Computed values

crystal	case	method	remark	result
an isolated pair of neutral Al and Cs atoms	lowest electronic state found, classical scattering by the repulsive part of the potential, by centre-of-mass energy	scalar-relativistic CCSD(T)	not checked against measurements	transport cross section at 100 eV 4.60 Å²; transport cross section at 300 eV 2.54 Å²
an isolated pair of neutral As and I atoms	lowest electronic state found, classical scattering by the repulsive part of the potential, by centre-of-mass energy	scalar-relativistic r²SCAN	not checked against measurements	transport cross section at 100 eV 5.04 Å²; transport cross section at 300 eV 3.12 Å²; transport cross section at 1000 eV 1.73 Å²; transport cross section at 3000 eV 0.903 Å²
an isolated pair of neutral Sr and Ru atoms	lowest electronic state found, classical scattering by the repulsive part of the potential, by centre-of-mass energy	scalar-relativistic PBE0	not checked against measurements	transport cross section at 100 eV 4.53 Å²; transport cross section at 300 eV 3.00 Å²; transport cross section at 1000 eV 1.70 Å²; transport cross section at 3000 eV 0.887 Å²
an isolated pair of neutral Cl and Fe atoms	lowest electronic state found, classical scattering by the repulsive part of the potential, by centre-of-mass energy	scalar-relativistic Hartree-Fock	not checked against measurements	transport cross section at 100 eV 3.14 Å²; transport cross section at 300 eV 1.82 Å²; transport cross section at 1000 eV 0.930 Å²; transport cross section at 3000 eV 0.435 Å²
Sn + Xe system (two neutral atoms in free space)	collision treated classically, repulsive wall only, lowest state found, as a function of relative translational energy	scalar-relativistic MP2	not checked against measurements	transport cross section at 100 eV 6.04 Å²; transport cross section at 300 eV 3.79 Å²
F + Ga system (two neutral atoms in free space)	collision treated classically, repulsive wall only, lowest state found, as a function of relative translational energy	scalar-relativistic PBE0	not checked against measurements	transport cross section at 100 eV 2.50 Å²; transport cross section at 300 eV 1.46 Å²; transport cross section at 1000 eV 0.687 Å²; transport cross section at 3000 eV 0.314 Å²
an isolated pair of neutral Cl and As atoms	lowest electronic state found, classical scattering by the repulsive part of the potential, by centre-of-mass energy	scalar-relativistic PBE0	not checked against measurements	transport cross section at 100 eV 3.67 Å²; transport cross section at 300 eV 2.12 Å²; transport cross section at 1000 eV 1.06 Å²; transport cross section at 3000 eV 0.507 Å²
Ne + Xe system (two neutral atoms in free space)	collision treated classically, repulsive wall only, lowest state found, as a function of relative translational energy	scalar-relativistic CCSD(T)	the same calculation in r2SCAN missed its lab check on noble gases' repulsion below 80 eV; less sure, as one determinant describes the pair poorly	transport cross section at 3000 eV 0.495 Å²
Be + Ag system (two neutral atoms in free space)	collision treated classically, repulsive wall only, lowest state found, as a function of relative translational energy	scalar-relativistic ωB97M-V	not checked against measurements	transport cross section at 100 eV 2.27 Å²; transport cross section at 300 eV 1.26 Å²; transport cross section at 1000 eV 0.555 Å²; transport cross section at 3000 eV 0.233 Å²
Br + Tl system (two neutral atoms in free space)	collision treated classically, repulsive wall only, lowest state found, as a function of relative translational energy	scalar-relativistic ωB97M-V	not checked against measurements	transport cross section at 100 eV 5.22 Å²; transport cross section at 300 eV 3.37 Å²; transport cross section at 1000 eV 1.93 Å²; transport cross section at 3000 eV 1.05 Å²
Y + Mo system (two neutral atoms in free space)	collision treated classically, repulsive wall only, lowest state found, as a function of relative translational energy	scalar-relativistic ωB97M-V	not checked against measurements	transport cross section at 100 eV 4.64 Å²; transport cross section at 300 eV 3.04 Å²; transport cross section at 1000 eV 1.69 Å²; transport cross section at 3000 eV 0.879 Å²
O + Ga system (two neutral atoms in free space)	collision treated classically, repulsive wall only, lowest state found, as a function of relative translational energy	scalar-relativistic CCSD(T)	not checked against measurements	transport cross section at 100 eV 2.35 Å²; transport cross section at 300 eV 1.34 Å²; transport cross section at 1000 eV 0.636 Å²
system of two uncharged Tl atoms in free space	collision treated classically, repulsive wall only, lowest state found, as a function of relative translational energy	scalar-relativistic MP2	not checked against measurements	transport cross section at 100 eV 6.31 Å²; transport cross section at 300 eV 4.23 Å²
Ta + Ir system (two neutral atoms in free space)	collision treated classically, repulsive wall only, lowest state found, as a function of relative translational energy	scalar-relativistic LDA	not checked against measurements	transport cross section at 100 eV 4.99 Å²; transport cross section at 300 eV 3.48 Å²; transport cross section at 1000 eV 2.14 Å²; transport cross section at 3000 eV 1.28 Å²
Nb + Tl system (two neutral atoms in free space)	collision treated classically, repulsive wall only, lowest state found, as a function of relative translational energy	scalar-relativistic r²SCAN	not checked against measurements	transport cross section at 100 eV 5.64 Å²; transport cross section at 300 eV 3.59 Å²; transport cross section at 1000 eV 2.06 Å²; transport cross section at 3000 eV 1.15 Å²
an isolated pair of neutral O and Ti atoms	lowest electronic state found, classical scattering by the repulsive part of the potential, by centre-of-mass energy	scalar-relativistic ωB97M-V	not checked against measurements	transport cross section at 100 eV 1.98 Å²; transport cross section at 300 eV 1.20 Å²; transport cross section at 1000 eV 0.573 Å²; transport cross section at 3000 eV 0.233 Å²